First-principles data

## La3AlO [Pm-3m]
DFT-r2SCAN results
formation energy: -1.5 eV atom⁻¹

## Ta2Nb2BiSe [Pmma]
DFT-r2SCAN results
formation energy: -0.3 eV atom⁻¹

## Y2OS2 [Pnma]
DFT-r2SCAN results
formation energy: -2.9 eV atom⁻¹

## Bi16MoSb15Te47I [Cm]
r2SCAN+rVV10 results
formation energy: -0.2 eV atom⁻¹